transition-state theory on r2SCAN+rVV10 gives the reaction Si-CH3 + CH3OH → Si-OCH3 + CH4 of one molecule with one Si-CH3 bond in hydrogenated amorphous silicon carbon nitride (SiCN:H) with 39 at.% H (model composition Si$_{36}$N$_{22}$C$_{28}$H$_{54}$) (at one 1.86 Å bond picked for a low product, with the attacked Si bonded to 1 H, 2 N and 1 C, and the leaving C to 3 H and 1 Si at angles of 105°, 107° and 120° to the bond) (remark: not checked against measurements; the glass is a bond-switching model; no tunnelling or back reaction) a log10 of the prefactor in s⁻¹ (including the zero-point term, 25 °C) of 14.2, a log10 of the rate constant in s⁻¹ (once the molecule is beside the bond, 400 °C) of -5.5, a log10 of the rate per bond in s⁻¹ (in equilibrium with the gas at 1 bar, 400 °C) of -11.7, a log10 of the prefactor in s⁻¹ (including the zero-point term, 400 °C) of 13.1, a log10 of the rate constant in s⁻¹ (once the molecule is beside the bond, 900 °C) of 2.1 and a log10 of the rate per bond in s⁻¹ (in equilibrium with the gas at 1 bar, 900 °C) of -4.9. transition-state theory on r2SCAN+rVV10 gives the reaction Si-CH3 + HF → Si-F + CH4 of one molecule with one Si-CH3 bond in porous organosilicate glass (SiCOH) with two methyl groups to three Si (modelled as Si27C18O45H54) (at one 1.84 Å bond picked as typical, with the attacked Si bonded to 3 O and 1 C, and the leaving C to 3 H and 1 Si at angles of 111°, 111° and 111° to the bond) (remark: not checked against measurements; the glass is a bond-switching model; no tunnelling or back reaction) a log10 of the prefactor in s⁻¹ (including the zero-point term, 25 °C) of 14.0, a log10 of the rate constant in s⁻¹ (once the molecule is beside the bond, 400 °C) of 0.2, a log10 of the rate per bond in s⁻¹ (in equilibrium with the gas at 1 bar, 400 °C) of -5.0, a log10 of the prefactor in s⁻¹ (including the zero-point term, 400 °C) of 13.2, a log10 of the rate constant in s⁻¹ (once the molecule is beside the bond, 900 °C) of 5.4 and a log10 of the rate per bond in s⁻¹ (in equilibrium with the gas at 1 bar, 900 °C) of -0.5.